DFT (PBE) run on Ta3Nb3Ru2C4 [No. 164], Ge_Ru, x_Ge = 25% finished: D(E) averaged from about 0.4 eV below to about 0.4 eV above EF = 0.531 states/eV per atom
PBE+D2 run on SnSTe [No. 156] finished: D(E) averaged from about 0.4 eV below to about 0.4 eV above EF = 0.326 states/eV per atom
DFT (PBEsol) run on epsilon-Fe2N-type W2C, Ti_W, x_Ti = 5.56% finished: D(E) averaged from about 0.4 eV below to about 0.4 eV above EF = 0.506 states/eV per atom
r2SCAN meta-GGA run on TaNb5P6 [No. 44] finished: D(E) averaged from about 0.4 eV below to about 0.4 eV above EF = 0.216 states/eV per atom
DFT (PBE) run on Sr2TiRuO6 [No. 123], N_O (next to 2 Ru), x_N = 8.33% finished: D(E) averaged from about 0.4 eV below to about 0.4 eV above EF = 0.157 states/eV per atom
DFT (PBEsol) run on Ir2PdNiSiGe3 [No. 6] finished: D(E) averaged from about 0.4 eV below to about 0.4 eV above EF = 0.272 states/eV per atom, excess enthalpy over a mechanical mixture of Pm Ir2PdNiSi4 and Pm Ir2PdNiGe4 = -6.904 meV/atom
r²SCAN+D3(BJ)+SOC run on PdTiMoS6 [No. 8], Sb_S (site 4 of 6), substitution level 1/18 finished: D(E) averaged from about 0.4 eV below to about 0.4 eV above EF = 0.266 states/eV per atom
DFT (PBE) run on Bi2RuFeO6 [No. 146], Pt_Ru, substitution level 1/4 (remark: not the ground state; doubtful) finished: D(E) averaged from about 0.4 eV below to about 0.4 eV above EF = 0.590 states/eV per atom, spin polarisation in the vicinity of the Fermi level = -16.71 %, net spin magnetic moment per cell = 17.73 Bohr magnetons
PBE+rVV10L run on NbW2CN2 [No. 187], W_Nb (q = 0), 24-atom host supercell finished: D(E) averaged from about 0.4 eV below to about 0.4 eV above EF = 0.319 states/eV per atom
DFT-LDA run on CuCo2S4 [I41/amd], neutral Cu vacancy, 28-atom cell finished: D(E) averaged from about 0.4 eV below to about 0.4 eV above EF = 0.588 states/eV per atom
DFT (PBEsol) run on Cu3Sn [No. 194], Co_Cu, x_Co = 8.33% finished: D(E) averaged from about 0.4 eV below to about 0.4 eV above EF = 0.419 states/eV per atom, spin polarisation in the vicinity of the Fermi level = -14.27 %
DFT (PBEsol) run on Hf5Nb3C8 [P4/mmm] finished: D(E) averaged from about 0.4 eV below to about 0.4 eV above EF = 0.247 states/eV per atom